DFT results

elpasolite Cs2CuF6K, (111) biaxial strain, ε = -1.6% by r2SCAN+rVV10 → largest on-site spin moment 1.231 Bohr magnetons, energy difference ΔE with respect to the unstrained lattice 1.971 meV per atom, avg. in-plane stress (+ = tension) -1.161 GPa
LaRhGa3 (I4mm) by r2SCAN meta-GGA → calculated VBM–CBM gap 0.00 eV
As4CuWZn2 (No. 121) by r2SCAN meta-GGA → V/N 22.2 A^3/atom
Ru3Sc2Sn (No. 65) by r2SCAN meta-GGA → V/N 16.3 A^3/atom